Simulation summary

Compound & Case & Functional & Remark & Quadrupole coupling C_Q of ⁶⁷Zn [MHz] \\
\hline
InGaZnO$_4$ in a low-density amorphous state at 5.24 g/cm³ & Zn atom (bonded to 4 O at 1.92 to 2.09 Å), quenched, defect-free, sample ID 4 & LAK on r²SCAN geometries & such values missed their lab check; a learned potential made the glass & 19.3 \\